Simulation summary

r²SCAN gives the KLa4Ti3NbO15(10-10) surface (P-3) a surface formation energy of 1.14 J/m2.
r2SCAN+rVV10 gives the (110) surface of rock-salt CsCl (Fm-3m) a surface formation energy of 0.23 J/m2.
In experiments on GaP (zinc-blende, F-43m), the surface energy is 1.9 J/m² ((110) face). r²SCAN predicts that the cubic GaP(331) surface (remark: may be polar) has a surface formation energy of 1.23 J/m2.
r²SCAN gives the WNiB2(110) surface (P21/m) (NM calculation) a surface formation energy of 2.63 J/m2.